Calculated properties

- zinc-blende silicon carbide, vacancy–vacancy complex (VC–VSi), 3C polytype, charge +1, spin 3/2, about C3v symmetry, nucleus: C with 4 Si at 1.88 to 1.89 Å, 2.92 Å from the atom with the most spin, mean of 3 alike: DD-PBE0 on HSE06 geometries (remark: a state with opposed spins is lower; not HSE06's ground state) isotropic HFCC for ¹³C 5.68 MHz, dipolar part of the ¹³C hyperfine interaction, (A∥ − A_iso)/2 1.59 MHz, atomic spin population (Voronoi partitioning) 0.043 electrons
- bixbyite indium(III) oxide (Ia-3), S replacing O (SO), net spin 1 μB at charge +1 and 0 μB at charge 0: r²SCAN (remark: one charge is never the lowest (negative U); such values missed their lab check) ħΩ (charge +1, +1/0 configuration coordinate) 22 meV, E(q = 0, R_eq of q = +1) − E(q = 0, R_eq of q = 0) 1.01 eV, Huang–Rhys factor S for relaxation in charge state 0 from the geometry of charge state +1 31, ħΩ (charge 0, +1/0 configuration coordinate) 29 meV